DFT results

formula & case & method & remark & result \\
\hline
OH-terminated amorphous HfO₂ (6.7 OH nm⁻²) & reaction Hf(NMe2)4 → HfC8H24N4(H)* (in which the surface's O-H bond parts, with what it took from the surface in brackets; Hf(NMe2)4 = tetrakis(dimethylamido)hafnium) at a full inhibitor layer of butyltrihydroxysilane (bound by Si(nBu)(OH)3 + OH* → SiC4H11O3* + H2O; 4.2 per nm²), less one molecule per cell,, 1.19 nm² supercell, gas pressure 10 Pa & transition-state theory on r²SCAN+rVV10 & not checked against measurements; from a constrained structure, not a true saddle; one patch of a glass that a learned potential made; the product can fall back, so it assumes a further step that takes 1 s; the reference layer relaxed to a lower form; with estimated vibrations & log10 of the net turnover frequency in s⁻¹ at 150 °C, neglecting competing reactions -2.7; log10 of the net turnover frequency in s⁻¹ at 250 °C, neglecting competing reactions -6.2; log10 of the net turnover frequency in s⁻¹ at 350 °C, neglecting competing reactions -8.5 \\
clean TiN (100) facet & tricarbonyl(cycloheptatriene)molybdenum adsorbed on a full inhibitor layer of aniline (bound by aniline → C6H6N* + ½ H2; 4.5 per nm²), less one molecule per cell,, supercell area of 1.78 nm² & r²SCAN+rVV10 & not checked against measurements; its electronic state is in doubt & E_ads of the molecule (negative = bound) -0.84 eV \\
pristine Ru(0001) & reaction Ru(EtCp)2 → C14H17Ru* + H* (by C-H scission; Ru(EtCp)2 = bis(ethylcyclopentadienyl)ruthenium) at a full inhibitor layer of FC6H4NH2 (bound by FC6H4NH2 → C6H5NF* + ½ H2; 2.5 per nm²), less one molecule per cell,, supercell area of 1.57 nm² & rev-vdW-DF2//r²SCAN+rVV10 & not checked against measurements & ETS relative to the separated reactants -0.12 eV; activation barrier from the adsorbed state 0.75 eV; inhibitor-induced shift in transition-state energy (inhibited minus uninhibited surface, each at its best site) 1.71 eV; reaction energy before product desorption, relative to the separated reactants -0.77 eV \\
pristine W(110) & reaction HfCp(NMe2)3 → Hf(C5H5)(NMe2)2* + NMe2* (HfCp(NMe2)3 = (cyclopentadienyl)tris(dimethylamido)hafnium) at a full inhibitor layer of butyltrihydroxysilane (bound by Si(nBu)(OH)3 → SiC4H11O3* + ½ H2; 5.4 per nm²), 1.48 nm² supercell, gas pressure 10 Pa & transition-state theory on rev-vdW-DF2//r²SCAN+rVV10 & not checked against measurements; a surface atom is drawn up, over an unknown barrier; from a constrained structure, not a true saddle; with estimated vibrations & lg(k/s⁻¹) for the reaction starting from the adsorbed state, 250 °C -94.3 \\
α-cristobalite SiO₂(101) slab with 4.9 Si-H terminations per nm² of surface & reaction Mo(CO)6 → Mo(CO)5* + CO, supercell area of 1.63 nm² & r²SCAN+rVV10 & the saddle may be that of another motion & Bader net atomic charge of the reacting O at the saddle point -1.68 e; Bader net atomic charge of the reacting Mo at the saddle point 1.40 e; Bader net atomic charge of the reacting C at the saddle point 1.17 e \\
pristine Cu(111) & H2O adsorbed on a full inhibitor layer of isopropanol (bound by iPrOH → C3H7O* + ½ H2; 3.4 per nm²), 1.48 nm² supercell, gas pressure 10 Pa & transition-state theory on r²SCAN+rVV10 & this method missed its lab check on layers' densities and losses & log10 of the equilibrium fractional coverage of the molecular (non-dissociated) precursor state at 250 °C, ignoring its reactions -6.5 \\